barium strontium gallium silicide (BaSr<sub>3</sub>Ga<sub>4</sub>Si<sub>4</sub>) (P-6m2)
functional: WC
remark: doubtful: it includes the strain energy of another functional's geometry
mixing enthalpy with respect to P-6m2 SrGaSi and P-6m2 BaGaSi: 5.025 meV per atom